Computed values

compound, symmetry, functional, ⟨q_Bader⟩(Ta) [e], ⟨q_Bader⟩(Ga) [e], ⟨q_Bader⟩(Sn) [e]
GaSn2Ta5, "I4/mcm, tetragonal", r2SCAN, 0.56, -0.92, -0.95